- oxygen vacancy near the GeO<sub>2</sub>/Ge(001) interface, d = 0.4 Å from interface 1 into a-GeO<sub>2</sub>, local coordination 2 × Ge: TASK (remark: one site in one model; shallow levels aren't counted) stable charge across the gap of Ge 0.00 e